DFT results

* two parallel MoSi2N4 layers in the registry midway between AbBcBbA BcCaCcB and AbBcBbA CaAbAaC, anion sites in capitals, lowest plane first, at a biaxial strain of -2%: rev-vdW-DF2 (remark: not checked against measurements) ΔE w.r.t. AbBcBbA BcCaCcB stacking 9.65 meV per unit cell, interlayer gap Δz between the interfacial atomic planes 3.068 Å